Simulation summary

We ran DFT (r2SCAN) on a substitutionally disordered alloy of Nb3Te0.5Sb0.5 [No. 223] and found that its energy of formation is -0.31 eV/atom.
We ran r2SCAN+U on a neutral niobium monovacancy in NiNb2O6 [No. 60] (Nb-rich) and found that its change of net moment is -3 μB.
We ran r2SCAN with HSE06 band edges on MgZn3Se4 [I-42m] and found that its p type limit above valence band is -0.21 eV and its n type limit below conduction band is -0.15 eV.
We ran r2SCAN with HSE06 band edges on Al on Ti's site in Ca2ZrTiSi2O10 [P-1] and found that its unpaired electrons (charge +1) is 0.00, its unpaired electrons (charge 0) is 1 and its unpaired electrons (charge -1) is 0.00.
When a substitutionally disordered alloy of Sc5Ge0.75Si2.25 [No. 193] is calculated with DFT (r2SCAN), the volume is 19.8 Å³/atom.
When a Sc5Si2Te(0 0 1) slab [No. 140] (terminated by Te over 2 Sc and, on the other side, terminated by 2 Sc over ScSi2) is calculated with DFT (r2SCAN), the mean surface energy is 0.77 J/m² and the mean tensile surface stress averaged over directions is 0.7 N/m.
We ran r2SCAN with HSE06 band edges on F on O's site in GaAl3O6 [R-3] (site 18f at 0.0 0.31 0.13) (remark: further charges may be stable) and found that its zero phonon line (hole capture at charge 0) is 5.85 eV, its relaxation energy (hole capture at charge 0) is 1.73 eV, its mean phonon energy (hole capture at charge 0) is 75 meV, its lower bound on the Huang Rhys factor (hole capture at charge 0) is 23.1, its classical barrier to nonradiative capture (hole capture at charge 0) is 2.45 eV and its emission peak if radiative (hole capture at charge 0) is 4.12 eV.
When P on N's site in AlN [Fm-3m] (in the growth that favours it most) is calculated with r2SCAN with HSE06 band edges (remark: further charges may be stable), the formation energy with Fermi level in mid gap is 5.63 eV.